a-InGaO (In:Ga = 3:1), H atom (of a hydroxyl; nearest O at 0.972 and 2.53 Å; its O has In at 2.15 Å (which has 6 O), In at 2.19 Å (5 O)) at interstitial H (charge -1; as a hydroxyl; nearest metals In at 2.6 Å, In at 2.6 Å, In at 3.2 Å, Ga at 3.2 Å and In at 3.3 Å) by LAK on r2SCAN geometries (remark: such values missed their lab check, which had only other elements; a learned potential made the glass; it may ionize in a larger cell; metals trap two of the electrons, and in HSE06 such forms are almost never as stable as charge +1) -> quadrupole coupling C_Q of ²H 0.286 MHz, field-gradient asymmetry η 0.04
diamond-cubic Ge, Al_Ge-C_Ge pair, at the measured lattice, charge -1, atom: C with 1 Al at 2.06 Å and 3 Ge at 2.08 Å, part of the defect by r2SCAN ΔSCF (remark: such values missed their lab check; one k-point can split like atoms by about 0.3 eV) -> core-level C 1s binding-energy shift (relative to C on Ge's site at charge 0) -0.70 eV, initial-state part of the C 1s shift (relative to C on Ge's site at charge 0) -0.83 eV, final-state (screening) part of the C 1s shift (relative to C on Ge's site at charge 0) 0.13 eV